First-principles data

* single copper adatom on Co(0001) whose surface layer is a quarter Al: RPBE (remark: the added element's arrangement is assumed) d(ad–Co), shortest, most stable site 2.44 angstrom, z_ad − z_top(clean) at the lowest-energy site 1.64 angstrom, net atomic charge from Bader analysis at the most stable site -0.01 e, absolute Hirshfeld spin moment of the adatom at its most stable site 0.10 μ_B